Simulation summary

crystal & system & theory & remark & result \\
\hline
Ir(111), with a quarter layer of O in fcc hollows (2×2) & surface O atom (bonded to 3 Ir, and to Al of the adsorbate; 0.1 Å above the adsorbate-free surface's top heavy atom) beside intact adsorbed AlMe2Cl, coverage 0.98 per nm² & r2SCAN ΔSCF on r2SCAN+rVV10 geometries & its lab check passed, but had no case like this; at best metastable, as a reacted form is lower & O 1s binding energy (referenced to the Fermi level, calibrated to one measured line) 530.48 eV \\
(2×1)-reconstructed Si(100) surface with one Si–OH and one Si–H per dimer, all Si–OH on the same side of the row & O atom (in C4H8O; bonded to C, and to Si of the surface) of reacted butanal (inserted into a surface Si-Si bond), adsorption density 0.85 nm⁻² & HSE06 ΔSCF on r2SCAN+rVV10 geometries & other products may be lower & O 1s XPS binding energy referred to the vacuum level of the surface before adsorption and calibrated to a single measured peak 536.03 eV \\
α-cristobalite SiO2(101) with 4.9 Q³ silanols/nm² & O atom (in Cl2HMoO2; bonded to Mo) of the adsorbed product of the step O-MoOCl3* + H2O → O-MoOCl2(OH)* + HCl (earlier: MoOCl4 binds at O-H and loses Cl as HCl), adsorption density 0.61 nm⁻² & PBEsol ΔSCF on r2SCAN+rVV10 geometries & its lab check passed, but had no case like this; the product may have lower forms & O 1s XPS binding energy referred to the vacuum level of the surface before adsorption and calibrated to a single measured peak 537.64 eV; O 1s binding energy shift relative to the substrate peak -0.30 eV \\
bare amorphous Al2O3 & surface O atom (bonded to H and 2 Al; level with the adsorbate-free surface's top heavy atom) beside reacted HCl (split into Cl (on Al) and H (on O)), coverage 0.90 per nm² & PBEsol ΔSCF on r2SCAN+rVV10 geometries & its lab check passed, but had no case like this; one small patch, and a learned potential made the glass; other products may be lower & O 1s XPS binding energy referred to the vacuum level of the surface before adsorption and calibrated to a single measured peak 538.98 eV; O 1s binding energy shift relative to the substrate peak 2.09 eV \\
amorphous HfO2 with 6.7 OH per nm² & surface O atom (bonded to 2 Hf; accepting an H bond from N; 1.4 Å below the adsorbate-free surface's top heavy atom) beside reacted Hf(NMe2)4 (turned into C8H25HfN4 (with H from the slab, on Hf and O)), coverage 0.84 per nm² & PBEsol ΔSCF on r2SCAN+rVV10 geometries & its lab check passed, but had no case like this; one small patch, and a learned potential made the glass; other products may be lower & O 1s XPS binding energy referred to the vacuum level of the surface before adsorption and calibrated to a single measured peak 534.37 eV; O 1s binding energy shift relative to the substrate peak -0.14 eV \\
O(2×1)/Mo(110) with threefold-hollow adsorption at θ_O = 0.5 & O atom (in C5MoO5; bonded to C; 3.4 Å above the adsorbate-free surface's top heavy atom) of reacted Mo(CO)6 (split into C5MoO5 (on Mo and O) and CO (on Mo)), adsorption density 0.89 nm⁻² & r2SCAN ΔSCF on r2SCAN+rVV10 geometries & its lab check passed, but had no case like this; other products may be lower & O 1s binding energy (referenced to the Fermi level, calibrated to one measured line) 532.59 eV \\
bare Cu2O(111) & surface O atom (bonded to 4 Cu; 2.5 Å below the surface's top heavy atom; one of 4 alike) & HSE06 ΔSCF on r2SCAN+rVV10 geometries & its lab check passed, but had no case like this; another termination may be more stable; the surface is metastable, as it has a lower form & O 1s XPS binding energy on the vacuum scale with single-line experimental calibration 535.51 eV; O 1s binding energy shift relative to the substrate peak -0.16 eV \\
hydroxylated (-111) surface of monoclinic ZrO2 with 4.5 bridging OH groups per nm² & surface O atom (bonded to 3 Zr; 1.8 Å below the surface's top heavy atom; one of 3 alike) & r2SCAN ΔSCF on r2SCAN+rVV10 geometries & its lab check passed, but had no case like this & O 1s XPS binding energy on the vacuum scale with single-line experimental calibration 534.34 eV; O 1s binding energy shift relative to the substrate peak -0.32 eV; initial-state part of BE(O 1s) − BE(substrate O 1s) -0.40 eV; O 1s core-level shift from the substrate line (final-state part only) 0.08 eV \\
Ru(0001), with a quarter layer of O in hcp hollows (2×2) & O atom (bonded to C, and to Ru of the surface; one of 3 alike) of intact adsorbed tricarbonyl(1,3-cyclohexadiene)ruthenium, coverage 0.99 per nm² & r2SCAN ΔSCF on r2SCAN+rVV10 geometries & its lab check passed, but had no case like this & O 1s binding energy (referenced to the Fermi level, calibrated to one measured line) 531.07 eV \\
gaseous pivalic acid (tBuCOOH) & O atom (bonded to C), in the isolated-molecule limit & HSE06 ΔSCF on r2SCAN+rVV10 geometries & - & O 1s XPS binding energy on the vacuum scale with single-line experimental calibration 537.84 eV; XPS chemical shift of O 1s vs. O bonded to 2 H in H2O(g) -2.06 eV \\
TiN(111) covered by 2/3 ML O + 1/3 ML OH, both on the N sites that continue the bulk lattice & surface O atom (bonded to 3 Ti; accepting an H bond from N; 0.1 Å below the adsorbate-free surface's top heavy atom) beside reacted BuNH2 (turned into C4H12N (with H from the slab, with no bond to the surface)), adsorption density 1.08 nm⁻² & r2SCAN ΔSCF on r2SCAN+rVV10 geometries & its lab check passed, but had no case like this; an idealized termination; other products may be lower; the hole is probably overscreened in this small cell & O 1s binding energy (referenced to the Fermi level, calibrated to one measured line) 530.41 eV \\
(010)-oriented monoclinic HfO2 between two (001)-oriented TiN electrodes with O added at an areal density of 3.7 nm⁻² & O atom (bonded to 1 Ti at 1.82 Å and 1 Hf at 1.95 Å with an angle of 119°; 1.9 Å into the monoclinic HfO2(010) from the electrode's outer plane) in a stack & r2SCAN ΔSCF & atoms' shifts narrowly missed their lab check; one small model of the interface; the oxide's binding energies are probably too high & O 1s binding energy relative to the Fermi level, calibrated to one measured line 529.97 eV \\
Ru(0001)/a-SiO2/Ru(0001) MIM structure with 1.1 added oxygen atoms per nm² & O atom (bonded to 1 Si at 1.61 Å and 1 Ru at 1.99 Å with an angle of 121°; 2.0 Å into the amorphous SiO2 from the electrode's outer plane) in a stack & LAK ΔSCF on r2SCAN geometries & atoms' shifts narrowly missed their lab check; one small model of the interface; the oxide's binding energies are probably too high & O 1s binding energy relative to the Fermi level, calibrated to one measured line 529.53 eV \\